Simulation summary

Calculations on MoReS4 (P-6m2) with PBE+D3(BJ) yield a ΔE<sub>f</sub> of -0.70 eV atom⁻¹.